Calculated properties

Calculations on an O atom (of a hydroxyl; neighbours Zn at 2.09 Å (which has 4 O), Zn at 2.11 Å (4 O), In at 2.26 Å (6 O); H at 0.975 Å; 0.98 Å from the defect) at interstitial H (charge +1; as a hydroxyl; nearest metals Zn at 2.4 Å, In at 2.5 Å, Zn at 2.6 Å, Ga at 3.3 Å and Ga at 3.7 Å) in a-InGaZnO$_{4}$ at a low density of 4.75 g/cm³ with r2SCAN with a full core hole (remark: such values missed their lab check; a learned potential made the glass) yield an O K-edge XAS onset shift vs. the same atom in the defect-free structure of 2.20 eV and a centre-of-gravity shift of the O K-edge absorption spectrum with respect to the same atom in the defect-free cell of 0.61 eV.